Simulation summary

compound & system & theory & remark & ⟨σ_ion v⟩ for Maxwellian electrons at kT_e = 2 eV [m³/s] & ⟨σ_ion v⟩ for Maxwellian electrons at kT_e = 3 eV [m³/s] & ⟨σ_ion v⟩ for Maxwellian electrons at kT_e = 5 eV [m³/s] & ⟨σ_ion v⟩ for Maxwellian electrons at kT_e = 10 eV [m³/s] \\
\hline
gaseous W(O)Me & name: methyloxotungsten & binary-encounter-Bethe (BEB) theory on Hartree-Fock orbitals with an ωB97M-V threshold & not checked against measurements; Hartree-Fock's electronic state may differ from DFT's & 3.5e-16 & 2.4e-15 & 1.4e-14 & 6.7e-14 \\
gaseous B(tBu)Cl2 & name: (tert-butyl)dichloroborane & binary-encounter-Bethe (BEB) theory on Hartree-Fock orbitals with an ωB97M-V threshold & not checked against measurements & 2.2e-16 & 2.4e-15 & 1.9e-14 & 1.1e-13 \\
gaseous Sb(OMe) & name: methoxoantimony & binary-encounter-Bethe (BEB) theory on Hartree-Fock orbitals with an ωB97M-V threshold & not checked against measurements & 6.1e-16 & 3.5e-15 & 1.7e-14 & 7.3e-14 \\
gaseous GeCl3(dmp) & name: trichloro(3-dimethylaminopropyl)germane & binary-encounter-Bethe (BEB) theory on Hartree-Fock orbitals with an ωB97M-V threshold & not checked against measurements & 4.7e-16 & 4.2e-15 & 3.1e-14 & 1.7e-13 \\
gaseous RhCp(CO)(NCMe) & name: (acetonitrile)(carbonyl)(cyclopentadienyl)rhodium & binary-encounter-Bethe (BEB) theory on Hartree-Fock orbitals with an ωB97M-V threshold & not checked against measurements; Hartree-Fock's electronic state may differ from DFT's & 1.8e-15 & 8.9e-15 & 4.2e-14 & 1.9e-13 \\
gaseous RuBr(CO)4 & name: bromotetracarbonylruthenium & binary-encounter-Bethe (BEB) theory on Hartree-Fock orbitals with an ωB97M-V threshold & not checked against measurements; Hartree-Fock's electronic state may differ from DFT's & 5.6e-16 & 3.9e-15 & 2.3e-14 & 1.2e-13 \\
gaseous SnMe2Et & name: ethyldimethyltin & binary-encounter-Bethe (BEB) theory on Hartree-Fock orbitals with an ωB97M-V threshold & not checked against measurements & 8.9e-16 & 5.1e-15 & 2.7e-14 & 1.2e-13 \\
gaseous AlH2(NH2) & name: amidodihydridoaluminium & binary-encounter-Bethe (BEB) theory on Hartree-Fock orbitals with an ωB97M-V threshold & not checked against measurements & 1.8e-16 & 1.5e-15 & 9.9e-15 & 4.9e-14 \\
gaseous Bi(OtBu)3 & name: tris(tert-butoxo)bismuth & binary-encounter-Bethe (BEB) theory on Hartree-Fock orbitals with an ωB97M-V threshold & not checked against measurements & 5.7e-16 & 5.4e-15 & 4.1e-14 & 2.4e-13 \\
gaseous CrOBr3 & name: tribromooxochromium & binary-encounter-Bethe (BEB) theory on Hartree-Fock orbitals with an ωB97M-V threshold & not checked against measurements; its ionization threshold is unsure; Hartree-Fock's electronic state may differ from DFT's & 3e-16 & 2.8e-15 & 2e-14 & 1e-13 \\
gaseous MoEtCl & name: chloro(ethyl)molybdenum & binary-encounter-Bethe (BEB) theory on Hartree-Fock orbitals with an ωB97M-V threshold & not checked against measurements; Hartree-Fock's electronic state may differ from DFT's & 5.8e-16 & 3.9e-15 & 2.3e-14 & 1.1e-13 \\
gaseous Si(NH2)4 & name: tetraaminosilane & binary-encounter-Bethe (BEB) theory on Hartree-Fock orbitals with an ωB97M-V threshold & not checked against measurements & 4.3e-16 & 3.1e-15 & 1.8e-14 & 9.1e-14 \\
gaseous IrO2 & name: iridium dioxide & binary-encounter-Bethe (BEB) theory on Hartree-Fock orbitals with an ωB97M-V threshold & not checked against measurements; its ionization threshold is unsure; Hartree-Fock's electronic state may differ from DFT's & 6.5e-17 & 7.3e-16 & 6.2e-15 & 3.9e-14 \\
gaseous Ge(iPr)Cl3 & name: trichloro(isopropyl)germane & binary-encounter-Bethe (BEB) theory on Hartree-Fock orbitals with an ωB97M-V threshold & not checked against measurements & 2.4e-16 & 2.6e-15 & 2.1e-14 & 1.2e-13 \\
gaseous IrCl(CO)2 & name: dicarbonylchloroiridium & binary-encounter-Bethe (BEB) theory on Hartree-Fock orbitals with an ωB97M-V threshold & not checked against measurements; Hartree-Fock's electronic state may differ from DFT's & 2.7e-16 & 2.3e-15 & 1.5e-14 & 8.2e-14 \\
gaseous GeH3Me & name: methylgermane & binary-encounter-Bethe (BEB) theory on Hartree-Fock orbitals with an ωB97M-V threshold & not checked against measurements & 1.4e-16 & 1.4e-15 & 1e-14 & 5.4e-14 \\
gaseous Si(NMe2)3(NEtMe) & name: tris(dimethylamino)(ethylmethylamino)silane & binary-encounter-Bethe (BEB) theory on Hartree-Fock orbitals with an ωB97M-V threshold & not checked against measurements & 1e-15 & 7e-15 & 4.4e-14 & 2.3e-13 \\
gaseous WF2 & name: tungsten difluoride & binary-encounter-Bethe (BEB) theory on Hartree-Fock orbitals with an ωB97M-V threshold & not checked against measurements; Hartree-Fock's electronic state may differ from DFT's; a ground state's spin is unsure & 2.5e-16 & 1.6e-15 & 9.1e-15 & 4.3e-14 \\
gaseous NMe3 & name: trimethylamine & binary-encounter-Bethe (BEB) theory on Hartree-Fock orbitals with an ωB97M-V threshold & not checked against measurements & 3.2e-16 & 2.1e-15 & 1.3e-14 & 7e-14 \\
gaseous CoCl2 & name: cobalt dichloride & binary-encounter-Bethe (BEB) theory on Hartree-Fock orbitals with an ωB97M-V threshold & not checked against measurements; Hartree-Fock's electronic state may differ from DFT's & 1.6e-16 & 1.6e-15 & 1.1e-14 & 6.2e-14 \\
gaseous IrF & name: iridium monofluoride & binary-encounter-Bethe (BEB) theory on Hartree-Fock orbitals with an ωB97M-V threshold & not checked against measurements; its ionization threshold is unsure; Hartree-Fock's electronic state may differ from DFT's & 1.8e-16 & 1.4e-15 & 8.8e-15 & 4.4e-14 \\
gaseous SeHEt & name: ethylhydridoselenium & binary-encounter-Bethe (BEB) theory on Hartree-Fock orbitals with an ωB97M-V threshold & not checked against measurements & 4.5e-16 & 3e-15 & 1.7e-14 & 7.9e-14 \\
gaseous SiHMeCl2 & name: dichloro(methyl)silane & binary-encounter-Bethe (BEB) theory on Hartree-Fock orbitals with an ωB97M-V threshold & not checked against measurements & 1.5e-16 & 1.7e-15 & 1.3e-14 & 7.9e-14 \\
gaseous AlCl(NEtMe) & name: chloro(ethylmethylamido)aluminium & binary-encounter-Bethe (BEB) theory on Hartree-Fock orbitals with an ωB97M-V threshold & not checked against measurements & 6.4e-16 & 4.2e-15 & 2.4e-14 & 1.2e-13 \\